DFT results

nickel titanium oxide (NiTi<sub>2</sub>O<sub>5</sub>) (space group Cmcm, No. 63), temperature: 300, grain: 4 by r²SCAN+U (remark: without scattering by spins) → lattice thermal conductivity in its best direction at 300 K by the Boltzmann equation in r2SCAN+U 9.30 W/(m K), mean lattice thermal conductivity with one isotope of each element at 300 K by the Boltzmann equation in r2SCAN+U 8.93 W/(m K), lattice thermal conductivity along a at 300 K by the Boltzmann equation in r2SCAN+U 9.30 W/(m K), lattice thermal conductivity along b at 300 K by the Boltzmann equation in r2SCAN+U 8.67 W/(m K), lattice thermal conductivity along c at 300 K by the Boltzmann equation in r2SCAN+U 8.70 W/(m K)
lithium nickel niobium oxide (LiNiNbO<sub>4</sub>) (space group P4<sub>1</sub>22, No. 91), temperature: 300 by r²SCAN+U (remark: without scattering by spins) → lattice thermal conductivity in its best direction at 300 K by the Boltzmann equation in r2SCAN+U 5.14 W/(m K), mean lattice thermal conductivity with one isotope of each element at 300 K by the Boltzmann equation in r2SCAN+U 4.79 W/(m K), lattice thermal conductivity along a at 300 K by the Boltzmann equation in r2SCAN+U 4.58 W/(m K), lattice thermal conductivity along b at 300 K by the Boltzmann equation in r2SCAN+U 4.58 W/(m K), lattice thermal conductivity along c at 300 K by the Boltzmann equation in r2SCAN+U 5.14 W/(m K)